Calculated properties

Formula  Symmetry  Case  Theory  Remark  Result  experiment
ordered Si0.5Ge0.5  No. 216  B_i diffusion, ordered zinc-blende, q=-1  hybrid DFT (HSE06)  -  migration barrier (in all three dimensions) 0.80 eV  -
ZnS  -  Cu_i diffusion, zinc-blende, q=+1  DFT (r2SCAN)  this method missed its lab check  migration barrier (in all three dimensions) 0.49 eV  -
SiC  No. 216  Cl_i diffusion, 3C, q=-1  hybrid DFT (HSE06)  At the lowest form or the saddle a carrier is only weakly bound, and spreads over much of the supercell  migration barrier (in all three dimensions) 1.45 eV  -
BN  No. 194  Ga_i diffusion, hexagonal, q=+1  hybrid DFT (HSE06)  -  migration barrier (within the (0 0 1) plane) 0.25 eV  -
Al2O3  No. 167  Cu_i diffusion, corundum, q=+2, unpaired electrons: 1  hybrid DFT (HSE06)  -  migration barrier (in all three dimensions) 2.01 eV  -
GaAs  No. 216  Ru_i diffusion, zinc-blende, q=+2  hybrid DFT (HSE06)  At the highest saddle the closed shell isn't the lowest electronic state; If the spin changes on the way, to 2 unpaired electrons, the barrier in r2SCAN in the smaller cell could be as low as 1.29 eV; If the spin changes on the way, to 4 unpaired electrons, the barrier in r2SCAN in the smaller cell could be as low as 1.36 eV  migration barrier (in all three dimensions) 1.74 eV  -
MgO  No. 225  Ti_i diffusion, rock-salt, q=+2, unpaired electrons: 2  DFT (r2SCAN)  In r2SCAN a form with the displaced host atom further from the guest, or the host further rearranged, lies up to 0.2 eV below the lowest compact form  migration barrier (in all three dimensions) 0.84 eV  -
NiSi  No. 62  H_i diffusion, orthorhombic  DFT (r2SCAN)  -  migration barrier (along [0 1 0]) 0.26 eV; upper bound on the migration barrier (in all three dimensions) 0.47 eV  -
NiSi2  No. 225  diffusion of Ni-site Ta via Ni vacancies, fluorite-type  DFT (r2SCAN)  In r2SCAN the search met a form with two or more host atoms on other elements' sites, 1.7 eV under the path's top  migration barrier (in all three dimensions) 2.77 eV; top of the highest hop in which the guest moves 2.70 eV  -
Nb  Im-3m  Co migration by the vacancy mechanism, bcc, on Nb's site, paired with a vacancy of Nb  DFT (r2SCAN)  -  migration barrier (in all three dimensions) 1.46 eV; top of the highest hop in which the guest moves 1.46 eV; activation energy of diffusion 3.94 eV; vacancy formation energy 2.82 eV; solute-vacancy binding energy (positive if they attract) 0.34 eV  Nb (Im-3m): activation energy of diffusion = 70.5 kcal/mol (for Co)
Si2N2O  Cmc21  Co migration by the interstitial mechanism, orthorhombic, charge 0, unpaired electrons: 1  DFT (r2SCAN)  -  migration barrier (along [0 0 1]) 0.64 eV; upper bound on the migration barrier (within the (1 0 0) plane) 2.12 eV  -
Y7Rh3  P63mc  Y migration by the vacancy mechanism, path: the easiest  r2SCAN on a learned potential's paths  -  migration barrier 0.41 eV  -
La2O3  -  Na migration by the interstitial mechanism, hexagonal, charge +1  RPA+ on r2SCAN's orbitals  this method missed its lab check  migration barrier (within the (0 0 1) plane) 1.73 eV  -
Mg2CdTeSe2  No. 36  Se_i diffusion, path: the easiest  r2SCAN+rVV10 on a learned potential's paths  -  migration barrier 0.47 eV  -
D0a Cu3Al  -  Cu vacancy diffusion, path: the easiest  r2SCAN on a learned potential's paths  -  migration barrier 0.93 eV  -
GeO2  -  H migration by the interstitial mechanism, α-quartz, charge +1  RPA+ on r2SCAN's orbitals  this method missed its lab check  migration barrier (in all three dimensions) 0.39 eV  -
ordered Cd0.25Zn0.75Te  No. 215  Te_i diffusion, path: the easiest  HSE06 on a learned potential's paths  -  migration barrier 0.08 eV  -
SrCu2O2  No. 141  Cu vacancy diffusion, ion charge: 1, path: the easiest  r2SCAN on a learned potential's paths  -  migration barrier 0.64 eV  -
W7Mo  Im-3m  W migration by the vacancy mechanism, path: the easiest  r2SCAN on a learned potential's paths  -  migration barrier 2.07 eV  -
LaAlO3  R-3c  Ti migration by the interstitial mechanism, rhombohedral, charge +2  DFT (r2SCAN)  At the highest saddle the closed shell isn't the lowest electronic state; If the spin changes on the way, to 2 unpaired electrons, the barrier in r2SCAN could be as low as 0.64 eV; If the spin changes on the way, to 2 unpaired electrons, the barrier in HSE06 could be as low as 0.59 eV  migration barrier (along [1 2 -1]) 1.18 eV; upper bound on the migration barrier (in all three dimensions) 1.22 eV  -
C  Fd-3m  Bi migration by the vacancy mechanism, diamond-cubic, on C's site, paired with a vacancy of C, charge -1  hybrid DFT (HSE06)  r2SCAN's barrier changed by -0.99 eV from the smaller supercell to the larger, so it may not be converged in the cell's size  migration barrier (in all three dimensions) 10.65 eV; top of the highest hop in which the guest moves 10.65 eV  -
SrS  -  S vacancy diffusion, rock-salt, q=+2  DFT (r2SCAN)  not checked against measurements  migration barrier (one hop, over the shortest distance, 4.27 Å) 1.83 eV  -
Ga2O3  -  Cl_i diffusion, β-phase, q=-1  hybrid DFT (HSE06)  this method missed its lab check  migration barrier (along [0 1 0]) 0.23 eV  -
Y2O3  No. 206  Ga_i diffusion, bixbyite, q=+1  DFT (r2SCAN)  -  migration barrier (in all three dimensions) 0.53 eV  -